When MgAgZn₂Se₄ (space group #121) is calculated with r2SCAN (remark: without LO-TO splitting), the ω_max(Γ) is 288 cm-1.
When Hf₃CO₂ (space group #71) (-1% biaxial strain in the (001) plane) is calculated with r2SCAN (remark: without LO-TO splitting), the ω_max(Γ) is 721 cm-1.
When InGa₃P₃As (space group #156) is calculated with r2SCAN, the cell parameter a is 3.959 Å, the c lattice constant is 13.09 Å, the density is 4.595 g/cm³ and the mean distance to the closest neighbouring atom is 2.401 Å.
When Li₂TlAlSe₂S₂ (space group #5) is calculated with HSE06, the formation energy per atom is -1.02 eV atom⁻¹.
We ran r2SCAN on MoCuAl₄ (space group #139) (on the lattice of TiCuAl4) and found that its bulk resistivity × MFP, c direction is 18.58 10⁻¹⁶ Ω m².
We ran DD-RSH-CAM on Sc₂GaN₃ (space group #139) and found that its computed VBM–CBM gap is 1.77 eV.
We ran AM05 on GaAl₂BN₄ (space group #121) (at 3 GPa) and found that its computed VBM–CBM gap is 3.04 eV.
When LiIrS₂ (space group #164) is calculated with rev-vdW-DF2, the minimum optical phonon frequency ω_min at the Γ point (imaginary modes negative) is 169.1 cm-1.